DFT results

Within r2SCAN, La<sub>2</sub>Ni<sub>3</sub>Zn<sub>5</sub> [P-4m2, no. 115] is found to have an absorption of a small sphere in water (400 to 700 nm) of 18 μm²/μm³ and an absorption of a small sphere in water (700 to 1350 nm) of 4.1 μm²/μm³.